{"formula": "rhombohedral ZnInAsSe", "sg": "#160", "case": "+4.5% biaxial strain in the (0001) plane, other dimensions held", "xc": "DFT-PBEsol", "total energy per atom referenced to zero strain [meV/atom]": 38.91, "average in-plane stress (σxx + σyy)/2 (tensile > 0) [GPa]": 4.981}
{"formula": "tetragonal Co5Ga4Al", "sg": "#123", "case": "-1.5% uniaxial strain along [110]", "xc": "DFT (r2SCAN)", "total energy per atom referenced to zero strain [meV/atom]": 2.316, "uniaxial stress (tension positive) [GPa]": -4.037}